First-principles data

When the recoil ejection of Ge from the surface of clean rutile GeO2(110) surface (PKA: Ge with 5 Ge–O bonds to the surface, depth from topmost atom: 1.48 Å, E_PKA = 15.68 eV, direction: outward normal, cell: 1.07 nm², temperature: 0 K, one trajectory) is calculated with r2SCAN molecular dynamics, the kinetic energy of Ge along the surface normal at t = 77.42 fs is 2.92 eV, the kinetic energy of Ge along the surface normal at t = 95.42 fs is 2.25 eV and the kinetic energy of Ge along the surface normal at t = 116.42 fs is 1.84 eV.